the gas-phase protolysis NbH3Cp2 + CH3OH → NbH3(CH3O)Cp + CpH by transition-state theory with Eckart tunneling on PBE0-D3(BJ)//ωB97X-D3(BJ) (remark: the same calculation in ωB97M-V missed its lab check on rates) -> log₁₀[k_∞(100 °C)/(cm³ molec⁻¹ s⁻¹)] -33.6, log₁₀[k_∞(200 °C)/(cm³ molec⁻¹ s⁻¹)] -29.4, log₁₀[k_∞(300 °C)/(cm³ molec⁻¹ s⁻¹)] -26.7, log₁₀[k_∞(400 °C)/(cm³ molec⁻¹ s⁻¹)] -24.7
indium gallium oxide (amorphous, 2 In per 1 Ga), O atom (bonded to 3 In and 1 Ga; to 2 In and 1 Ga without the defect; 3.69 Å from the defect) at interstitial H (charge +1; as a hydroxyl; nearest metals In at 2.6 Å, In at 2.8 Å, In at 2.8 Å, Ga at 3.3 Å and In at 3.6 Å) by DFT-r2SCAN (remark: not checked against measurements; a learned potential made the glass; without the cell's charged background, about 0.2 eV higher per unit of positive charge; with the core hole its sign may differ) -> O 1s BE shift (initial state only) vs. mean O BE of the defect-free film -0.21 eV, ΔE_B(O 1s, initial state) with respect to the same site in the defect-free cell 0.50 eV
AlN(10-10), with one OH on each top Al and one H on each top N, band of the N-H stretch of hydrogen-bonded NH bonded to three Al (one mode per cell) at the reacting site after the step O-H* + HfCl4 → O-HfCl3* + HCl, 0.9 nm² cell by HSE06-D3(BJ) (remark: the product may have lower forms) -> d_avg of the bonds involved in the stretching mode 1.028 Å
Zr(N(CH3)2)4 adsorbed on Al-terminated D023-ZrAl3(110) by detailed balance with unit sticking on optB88-vdW//rev-vdW-DF2 (remark: the same calculation in rev-vdW-DF2 missed its lab check on binding energies) -> common logarithm of the desorption rate coefficient k_des in s⁻¹ at 200 °C -3.8, common logarithm of the desorption rate coefficient k_des in s⁻¹ at 300 °C 0.9, common logarithm of the desorption rate coefficient k_des in s⁻¹ at 400 °C 4.2
Mo (space group Im-3m), cleavage through a sheet of Fe on Mo sites in the (100) plane, 2.52 Fe per nm² or 1 per 4 primitive cells of the plane, neutral cell, cut between atomic planes 1.58 Å apart by PBEsol on rescaled r2SCAN geometries (remark: the same calculation in r2SCAN missed its lab check; may be of another magnetic state; not fully relaxed) -> change in relaxed ideal work of fracture per Fe atom (energy at the new surface minus that in the bulk, negative if embrittling) -0.95 eV, relative change in relaxed work of separation with respect to the pure crystal -5.5 %
amorphous SiBCN with 8% H (modelled as Si28B24N54C8H10), reaction B-C + CH3OH → B-OCH3 + H-C of one molecule with one B-C bond, at one 1.6 Å bond picked as typical, with the attacked B bonded to 2 N and 1 C, and the leaving C to 2 B and 2 Si at angles of 92°, 118° and 121° to the bond, with the molecule beside it, before it reacts by r2SCAN+rVV10 (remark: the glass is a bond-switching model; other bonds change too) -> attacked-B Bader charge 2.13 e, q_Bader(leaving C) -2.62 e, net Bader charge on the reacting molecule's O -1.27 e, transferred-H Bader charge 0.65 e
4H-silicon carbide, P–P defect pair (P_C–P_Si), 4H polytype, charge +1, spin 1/2, on the hexagonal site of C and the quasi-cubic site of Si, about Cs symmetry, nucleus: C with 1 P at 1.79 Å and 3 Si at 1.90 to 1.93 Å, 1.79 Å from the atom with the most spin, mean of 2 alike by DFT-HSE06 (remark: this charge is never the stable one) -> isotropic ¹³C hyperfine coupling constant 27.1 MHz, dipolar ¹³C hyperfine coupling constant T (A∥ = a_iso + 2T) 2.01 MHz, Voronoi spin population of the atom 0.031 electrons, spin-up minus spin-down s occupation in the atom's PAW sphere 0.004 electrons, p-projected spin magnetization within the atom's PAW sphere 0.004 electrons
cubic Y2O3 (space group Ia-3), Si on Y's site next to a vacancy of O, charge +2, spin 1/2, on the Y site with 6 O at a mean 2.28 Å, about C1 symmetry, nucleus: O with 4 Y at 2.19 to 2.34 Å, 2.19 Å from the atom with the most spin by r2SCAN on HSE06 geometries -> Voronoi spin population of the atom 0.072 electrons
molybdenum phosphide (space group No. 187), vacancy-mediated migration of Mg, occupying the Mo lattice site, associated with a missing Mo atom by DFT-r2SCAN (remark: not checked against measurements; a structure wasn't relaxed in its final electronic state) -> solute–vacancy binding energy (positive = attractive) 0.20 eV
the aqueous cleavage of the Ge-Ge bond of Ge(OH)2-Ge on an edge of a ten-atom cage cut from germanium and capped with H, as on a (100) face (a cluster model of germanium) by water, 3 further explicit waters, in pure water, direct path with no adduct by LC-ωPBE-D3(BJ)/SMD//B3LYP-D4 (remark: this method missed its lab check; the change with temperature is unreliable; rough, as its top isn't a saddle; ωB97M-V's barriers for Ge and SiGe are far above those from measured etch rates) -> decadic logarithm of the Eyring–Polanyi rate per bond in s⁻¹ at 80 °C in neat water -11.3, decadic logarithm of the Eyring–Polanyi rate per bond in s⁻¹ at 160 °C in neat water -8.4
bare monoclinic HfO₂(-111), reaction SiCl3* → SiCl2* + Cl* (further dissociation; following Si2Cl6 → SiCl3* + SiCl3*; the grafted Si is bonded to one O of the surface; SiCl3 = trichlorosilyl), 1.31 nm² surface cell by transition-state theory on RPBE//r2SCAN+rVV10 (remark: not checked against measurements; this method's largest rise lies between other states) -> log10[k(100 °C)/s⁻¹] -2.9, log10[k(200 °C)/s⁻¹] 0.2, log10[k(300 °C)/s⁻¹] 2.3, log10[k(400 °C)/s⁻¹] 3.7
hydroxylated α-Al2O3(0001), with 15.3 bridging OH per nm², band of the C-C stretch of CH bonded to two C (mixed with the bend of CH bonded to two C; the 2nd highest in wavenumber of 3 such; one mode per cell) at the reacting site after the step O-H* + SiPh(OMe)3 → O-SiPh(OMe)2* + MeOH, 1.4 nm² cell by rev-vdW-DF2 (remark: the product may have lower forms) -> d_avg of the bonds involved in the stretching mode 1.405 Å
K interstitial in a-TiN, largest interstitial voids as initial sites, relaxed, arithmetic mean over sites by PBEsol on r2SCAN geometries (remark: the same calculation in r2SCAN missed its lab check; a learned potential made the glass; the glass settled further at some sites; an estimate, as the glass settled further at some sites; single hops understate the barrier to diffusion) -> solution energy at the saddle point of the lowest-barrier hop, relative to bulk K 4.84 eV
non-crystalline InGaZnO₄ formed by cooling at 270 kelvin per picosecond, O vacancy (charge +1; the missing O was bonded to 1 In, 1 Ga and 2 Zn; nearest metals Ga at 1.8 Å, Zn at 2.1 Å, In at 2.3 Å, Zn at 2.7 Å and Ga at 3.5 Å) by DFT-HSE06 (remark: not checked against measurements; a learned potential made the glass; it may ionize in a larger cell) -> ΔE vs. the mean of the q+1 and q−1 charge states (state q never stable if ΔE > 0) 1.09 eV
wet-etch step in which H₃PO₄ in water breaks the Al-P bond of the AlP cluster model AlCl₂(H₂O)-PH₂, pathway with the entering group first bound to the metal, at 1 M etchant with 3 more explicit waters by ωB97M-V/SMD//B3LYP-D4 (remark: this method missed its lab check; includes the metal's uptake of water; the metal may hold too few waters) -> electronic energy ΔE of the product complex referenced to the free reactants -185.6 kJ mol⁻¹
clean Si₀.₅Ge₀.₅(100)-p(2×2) with buckled dimers, surface Si atom (bonded to 3 Ge, and to C of the adsorbate; 0.4 Å below the adsorbate-free surface's top heavy atom) beside reacted ZnEt2 (split into C2H5Zn (on Ge) and C2H5 (on Si)), coverage = 0.82/nm2 by HSE06 ΔSCF on r2SCAN+rVV10 geometries (remark: its lab check passed, but had no case like this; one random arrangement of the alloy; other products may be lower) -> Si 2p3/2 BE (vs. E_vac of the adsorbate-free surface, one-point calibration to experiment) 104.31 eV, Si 2p3/2 CLS relative to the substrate component 0.08 eV